DFT results

With r2SCAN meta-GGA, we obtain for Y-doped polar orthorhombic (Pca2_1) Hf0.5Zr0.5O2 with Y on 6.25% of cation sites, compensating vacancies on 1.56% and uncompensated vacancies on 3.12% of the O sites (stress-free, one quasi-random Hf15Zr15Y2O61 cell, single domain, axis 1 the long one and 3 along the polarization as counted from fluorite) (remark: not checked against measurements) a piezoelectric tensor element e33 of -1.49 C/m2, a piezoelectric tensor element e31 of -1.35 C/m2, a piezoelectric tensor element e32 of -1.46 C/m2, a piezoelectric tensor element e15 of -0.23 C/m2 and a piezoelectric tensor element e24 of 0.61 C/m2. Calculations on cation-codoped polar orthorhombic ZrO2 containing La (3.12% of cation sites) and Ta (3.12% of cation sites) (stress-free, one quasi-random Zr30LaTaO64 cell, single domain, axis 1 the long one and 3 along the polarization as counted from fluorite) with DFT-LDA (remark: not checked against measurements) yield a piezoelectric tensor element e33 of -1.93 C/m2, a piezoelectric tensor element e31 of -1.38 C/m2, a piezoelectric tensor element e32 of -1.70 C/m2, a piezoelectric tensor element e15 of -0.18 C/m2 and a piezoelectric tensor element e24 of 0.81 C/m2.